| crystal | case | method | remark | core-level N 1s binding-energy shift (relative to N bonded to 2 H and N in gaseous N2H4) [eV] |
|---|---|---|---|---|
| (10-10)-oriented GaN whose outermost Ga atoms each carry one NH2 and whose outermost N atoms each carry one H | N atom (in H3N2; bonded to 2 H and N; accepting an H bond from N, donating an H bond to N) of the adsorbed product of the step NH2* + N2H4 → NHNH2* + NH3, 1.01 nm⁻² coverage | HSE06 ΔSCF on r2SCAN+rVV10 geometries | not checked against measurements; the product may have lower forms | -2.10 |